DFT results

| Formula | Space group | Case | Theory | Result |
|---|---|---|---|---|
| Bi$_{2}$O$_{5}$S | #39 | neutral H interstitial defect, 32 atoms/cell | PBE+D3(BJ) | greatest distance moved by any host atom 1.016 Å |
| galena (PbS) | #225 | (1 1 0) facet, 8.3-Å-thick slab | PET-MAD-S 1.6 (machine-learned potential) | surface energy 0.3 J/m² |
| CHfN$_{2}$Nb$_{2}$ | #71 | (0 0 1) facet, 9.4-Å-thick slab | DFT-PBEsol | work function Φ 3.3 eV |
| CuMg$_{6}$Sn | #38 | - | DFT-PBE | density of electronic states g(E) within roughly 0.4 eV on either side of the Fermi level 0.393 states/eV per atom |